DFT results

formula	symmetry	case	theory	remark	result
gas-phase dissociation SnF4(py) → SnF3(py) + F	-	py: pyridine	ωB97M-V//ωB97X-D3(BJ)	not checked against measurements	BDE(0 K) 4.79 eV
aqueous [In(C6H6O7)(H2O)4]⁺	-	pentagonal bipyramidal, singlet, ligand bound by 1 alcohol OH and 2 carboxyl O, protonated at carboxyl O and coordinated alcohol O; ligand, in any protonation state: citrate	B3LYP-D4/C-PCM with no outer waters	-	O-H bond distance (most positive H) 0.973 angstrom; zero-point energy (ZPE) 602.9 kJ mol⁻¹; number of atoms coordinated to In 7
unsupported (1̄11) nanosheet comprising 5 cationic layers of m-HfO₂ (P21/c)	-	bare slab subjected to a biaxial strain of -3%	r2SCAN+rVV10	the same calculation in HSE06 missed its lab check; the k-mesh can miss a band edge	E_vac − E_VBM(bulk) averaged over both surfaces 7.65 eV
amorphous In-Ga-Zn oxide (In:Ga:Zn = 4:2:3)	-	O atom (neighbours Zn at 2.00 Å (which has 4 O), Zn at 2.04 Å (4 O), Zn at 2.05 Å (4 O), In at 2.11 Å (4 O)), defect-free, quenched sample 4	HSE06 ΔSCF on r2SCAN geometries	not checked against measurements; a learned potential made the glass	oxygen 1s core-level binding energy minus its mean value in the film without defects 0.22 eV
2H-aluminum nitride	-	W incorporated on the Al sublattice	HSE	-	nearest-neighbour distance d_NN of W (neighbour: N), charge 0 1.96 angstrom; off-center distance of the W dopant, charge state 0 0.38 angstrom; nearest-neighbour distance d_NN of W (neighbour: N), charge -1 2.05 angstrom; off-center distance of the W dopant, charge state -1 0.52 angstrom; nearest-neighbour distance d_NN of W (neighbour: N), charge -2 2.11 angstrom; off-center distance of the W dopant, charge state -2 0.25 angstrom
interstitial H in amorphous In-Ga-Zn oxide (In:Ga:Zn = 2:3:1)	-	charge +1, as a hydroxyl whose O is bonded to Zn at 1.97 Å, In at 2.14 Å, In at 2.55 Å, with the next O 2.01 Å from H	r²SCAN	a learned potential made the glass; this method's wavenumbers just missed their lab check	harmonic O–H stretch wavenumber 3578 1/cm; interatomic distance of the O–H bond 0.974 angstrom; Bader charge of H 0.61 e
zinc-blende CdS	F-43m	interstitial Cr	r2SCAN with HSE06 band edges	a lower state may be missing	ZPL (h⁺ capture at q = +1) 1.05 eV; d_FC (hole capture, initial charge state +1) 0.43 eV; average phonon energy for hole capture in charge state +1 26 meV; lower bound on the Huang–Rhys factor S for hole capture in charge state +1 16.5; classical barrier for nonradiative hole capture in charge state +1 0.23 eV; 300 K emission peak width (FWHM) for capture of a VBM hole by the +1 charge state 0.37 eV
Ge(100)-(2×1), with one SH and one H on each dimer, and every SH on the same side of the row	-	reaction S-H* + SiMe3(NMe2) → S-SiMe3* + HNMe2 (first ligand exchange), 1.28 nm² cell	HSE06-D3(BJ)//r2SCAN+rVV10	not checked against measurements	adsorption energy before reaction (negative if bound) -0.63 eV; energy of the separated products relative to the separated reactants -0.60 eV; ΔE_rxn from the separated reactants to the adsorbed products, prior to desorption -1.01 eV; desorption energy of the gaseous product 0.41 eV
methylated amorphous SiO2 (a model of SiOCH), with 2.8 Si-CH3 and 1.4 OH per nm²	-	reaction O-H* + SiH2(NEt2)2 → O-SiH(NEt2)2* + H2 (SiH2(NEt2)2 = bis(diethylamino)silane), 1.45 nm² cell, gas at 10 Pa	transition-state theory on rev-vdW-DF2//r2SCAN+rVV10	this method missed its lab check on sticking probabilities; one patch of a glass that a learned potential made; the slab may have a lower form; with estimated vibrations	lg(r_net / s⁻¹) per site, competing pathways excluded, T = 150 °C -10.9; lg(r_net / s⁻¹) per site, competing pathways excluded, T = 250 °C -9.5; lg(r_net / s⁻¹) per site, competing pathways excluded, T = 350 °C -8.5; lg(r_net / s⁻¹) per site, competing pathways excluded, T = 450 °C -7.8
O vacancy near the interfaces of HfO₂ over SiO₂ on Si(110)	-	1.0 Å into the amorphous SiO2 from interface 2, the first interface of SiO2 with HfO2, at a site bonded to 2 Hf + 1 Si, Fermi level at the VBM of Si, against O2 molecules	HSE	one site in one model; not checked against measurements	formation energy (q = +1) 5.67 eV; formation energy (q = 0) 5.30 eV
bare bixbyite-type In₂O₃(111)	-	reaction In(OCH3)3* + 3 H* (on O) → In vacancy holding 3 H + In(OCH3)3(g) at a top In atom (originally bonded to 5 O), periodic surface cell, 1.78 nm² in area	RPBE//r2SCAN+rVV10	not checked against measurements; a state may be metastable	ΔE_des of the etch product 1.91 eV
La4B4Cl5	C2/m	r2SCAN structure, axes b < c < a	r2SCAN + spin-orbit coupling	-	resistivity scaling figure of merit ρλ (constant-λ approximation, from orientation-averaged σ) 99.8 ×10⁻¹⁶ Ω m²
Si	Fd-3m	recoiling Si atom, bonded to 4 Si, 144-atom cell at 0 K, kicked along [-1 -0.52 -0.09], 43° from pointing at a bonded neighbour, on a line that passes 1.2 Å from the Si atom 3.7 Å ahead, one trajectory after a recoil of 35.7 eV	r2SCAN molecular dynamics	-	PKA displacement at t = 36.32 fs 3.34 angstrom; PKA displacement at t = 54.57 fs 3.36 angstrom
aqueous conversion of [Ni(NH3)5(H2O)]²⁺ (octahedral, triplet) to [Ni(NH3)5]²⁺ (square pyramidal, triplet)	-	reaction balanced with liquid water	r2SCAN-D4/SMD//B3LYP-D4 with no outer waters	not checked against measurements	standard Gibbs energy difference (products − reactants) at 25 °C 16.5 kJ mol⁻¹
the reaction Mo(N(CH3)2)* → Mo* + N(CH3)2* on Mo(111)	-	-	harmonic transition-state theory on rev-vdW-DF2	this method missed its lab check on barriers	log₁₀ of the forward rate constant k_f (s⁻¹) at 200 °C 1.9; log₁₀ of the forward rate constant k_f (s⁻¹) at 300 °C 3.9; log₁₀ of the forward rate constant k_f (s⁻¹) at 400 °C 5.2; log₁₀(k_−1/s⁻¹), reverse step, per site with θ = 1 for each reacting adsorbate, T = 300 °C 5.5
decomposition of surface-bound Ru(CH₂CHCHCH₂) to surface-bound Ru(CH₂CHCHCH) and H on Ru(0001) with 11.8 coadsorbed O atoms per nm²	-	slab area 1.02 × 10⁻¹⁴ cm² per cell	rev-vdW-DF2	this method missed its lab check on clean surfaces' barriers; the barrier may be too high, as the path starts above the reactants' lowest state	activation energy (E_a) relative to the adsorbed reactant state 1.30 eV; reverse barrier height, E_b,rev, from products at infinite separation on the surface 0.47 eV
F atom transfer from adsorbed SiFCH₃ to the Si-terminated (112) surface of tetragonal MoSi₂, leaving SiCH₃*	-	-	RPBE//rev-vdW-DF2	-	activation energy (E_a) relative to the adsorbed reactant state 0.69 eV
MgO	Fm-3m	vacancy of O next to interstitial H, charge +1, Oh symmetry	HSE06 at r2SCAN's lattice	the H fills the vacancy	average H–Mg bond length over 6 bonds to the defect H 2.201 angstrom
aluminum	No. 225	isolated [111] nanowire with a diameter of 1.58 nm, made, longitudinal transport at 300 K, 85 atoms per period	r²SCAN	not checked against measurements	ballistic conductance G with a rigid -0.2 eV shift of the Fermi level 22.2 G₀; ballistic conductance G with a rigid -0.1 eV shift of the Fermi level 21.0 G₀; ballistic conductance G with a rigid +0.1 eV shift of the Fermi level 16.1 G₀; ballistic conductance G with a rigid +0.2 eV shift of the Fermi level 18.1 G₀
bare W(110) surface	-	C atom (bonded to H, 2 C and Ru, and to W of the surface) of intact adsorbed RuCp2, coverage 0.88 × 10¹⁴ cm⁻²	r2SCAN ΔSCF on r2SCAN+rVV10 geometries	not checked against measurements; partly dissociated, with a bond stretched by over 18%	ΔBE(C 1s) vs. C bonded to H, 2 C and Ru in RuCp2(g) after adding Φ of the adsorbate-free surface -0.58 eV; initial-state part of the C 1s shift (relative to C bonded to H, 2 C and Ru in gaseous RuCp2, after adding the adsorbate-free surface's work function) 2.27 eV; final-state (screening) part of the C 1s shift (relative to C bonded to H, 2 C and Ru in gaseous RuCp2, after adding the adsorbate-free surface's work function) -2.85 eV
amorphous Al₂O₃ with 7.2 OH/nm²	-	reaction O-H* + HfCl4 → O-HfCl3* + HCl at a full inhibitor layer of acetylacetone (enol) (bound by Hacac + OH* → C5H7O2* + H2O; 3.6 per nm²), 1.11 nm² of surface per supercell	HSE06-D3(BJ)//r2SCAN+rVV10	not checked against measurements; one patch of a glass that a learned potential made; the slab has a lower form	E_TS relative to the separated reactants 0.71 eV; E_TS − E_IS, with the adsorbed state as initial state (IS) 2.40 eV; change in transition-state energy due to the inhibitor (inhibited − uninhibited, most favorable site on each) 2.59 eV; reaction energy with the products still adsorbed, referenced to the separated reactants 0.48 eV; reaction energy between isolated reactants and isolated products 0.30 eV
gas-phase dissociative electron attachment e⁻ + Si(iPr)Cl2 → Si(iPr)Cl + Cl⁻	-	-	CCSD(T)//ωB97X-D3(BJ)	not checked against measurements	reaction threshold energy from thermochemistry at 0 K -0.17 eV
wet-etch step in which aqueous H₂F₃⁻ breaks the Si-Ge bond of the SiGe cluster model SiH₂(GeH₃)-GeH₃	-	1 M etchant, 3 more waters treated explicitly, associative channel	PBE0-D3(BJ)/SMD//B3LYP-D4	this method missed its lab check	Gibbs free energy of association of the separated reactants into the reactant complex at 25 °C 29.7 kJ mol⁻¹; free energy of TS1 with respect to the isolated reactants at 25 °C (Si–F formation with 2 H transfers) 70.8 kJ mol⁻¹; free energy of intermediate 1 (adduct) at 25 °C with respect to the separated reactants 60.6 kJ mol⁻¹; ΔG(IM2) relative to isolated reactants (bond cleaved, new group on central atom, T = 25 °C) 89.0 kJ mol⁻¹; ΔG(separated reactants → TS3) at 25 °C with 4 H transfers in TS3 96.6 kJ mol⁻¹; Gibbs energy ΔG of the post-reactive complex relative to the reactants at infinite separation (25 °C) -19.5 kJ mol⁻¹
Si(SiH₃)F₂-H + HF (Si-H cleavage in water, Si cluster model)	-	1 M etchant, 3 more waters treated explicitly, associative channel	DLPNO-CCSD(T)/CBS//B3LYP-D4 plus ωB97M-V/SMD solvation	this method missed its lab check	activation free energy at 25 °C (largest rise from the reactants or any earlier minimum) 58.6 kJ mol⁻¹; decadic logarithm of the Eyring–Polanyi rate per bond in s⁻¹ at 25 °C with etchant at 1 mol dm⁻³ 2.5
bare GaAs(110)	-	O atom (bonded to H and C, and to Ga of the surface) of intact adsorbed MeOH, coverage 0.74 per nm²	r2SCAN ΔSCF on r2SCAN+rVV10 geometries	its lab check passed, but had no case like this	O 1s binding energy (referenced to the vacuum level of the adsorbate-free surface, calibrated to one measured line) 538.57 eV
an isolated pair of neutral Cr and Mn atoms	-	lowest electronic state found, relative to the separate atoms	scalar-relativistic LDA	not checked against measurements	interaction potential at an internuclear distance of 0.5 Å 1053.9 eV; interaction potential at an internuclear distance of 0.6 Å 524.2 eV; interaction potential at an internuclear distance of 0.7 Å 273.3 eV; interaction potential at an internuclear distance of 0.8 Å 149.3 eV; interaction potential at an internuclear distance of 0.9 Å 83.39 eV; interaction potential at an internuclear distance of 1 Å 45.65 eV
the gas-phase ion-pair formation e⁻ + ReOCl → ReCl⁺ + O⁻ + e⁻	-	-	CCSD(T)//ωB97X-D3(BJ)	not checked against measurements; some of this molecule's thresholds have a large triples correction; includes a large, rough spin-orbit shift	reaction threshold energy from thermochemistry at 0 K 13.15 eV
gaseous IrOI2⁻	-	triplet, anion of: diiodooxoiridium	r2SCAN-D4//ωB97X-D3(BJ)	the singlet is spin-contaminated, so the true gap is probably about twice this	ΔE_elec(singlet − triplet) 0.25 eV
polar orthorhombic ZrO₂ (space group 29) with cation-site Ba at 3.12% and compensating O vacancies on 1.56% of the O sublattice	-	(001) film with ε_xx = ε_yy = -3% in the film plane, one quasirandom Zr₃₁BaO₆₃ supercell, monodomain, index 1 for the long axis, index 3 for the polarization direction relative to fluorite	r²SCAN	not checked against measurements; functionals disagree widely	piezoelectric charge constant d33,f of a clamped film, perpendicular to the film plane -1.12 pm/V
SiHOC(CH3)(CHC(CH3)(O)) adsorbed on Ni(111)	-	-	rev-vdW-DF2	this method missed its lab check	formation energy relative to CH₄(g), H₂O(g), SiH₄(g) and H₂(g) 2.64 eV
4H-silicon carbide	-	Mn incorporated on the Si sublattice, 4H polytype, charge -1, spin 2, on the quasi-cubic site of Si, about Cs symmetry, nucleus: Si with 4 C at 1.85 to 1.90 Å, 3.12 Å from the atom with the most spin, mean of 2 alike	PBEsol on HSE06 geometries	the isotropic part lacks core polarization	²⁹Si isotropic hf coupling (A_xx + A_yy + A_zz)/3 -9.36 MHz; ²⁹Si dipolar hyperfine coupling T (A∥ = a_iso + 2T) -0.67 MHz
FSG (SiOF) with 7 at.% F (modeled as Si₃₆F₈O₆₈)	-	reaction Si-F + H2O → Si-OH + HF of one molecule with one Si-F bond, attack at Si bearing 1 F and 3 O, leaving F attached to 1 Si, at one 1.58 Å bond selected for a low-energy product	r2SCAN+rVV10	this method missed its lab check on reaction energies; the glass is a bond-switching model	change in Gibbs free energy for reaction plus byproduct release to the gas at 1 bar per gaseous species and 25 °C 0.26 eV; change in Gibbs free energy for reaction plus byproduct release to the gas at 1 bar per gaseous species and 400 °C 0.27 eV; change in Gibbs free energy for reaction plus byproduct release to the gas at 1 bar per gaseous species and 900 °C 0.27 eV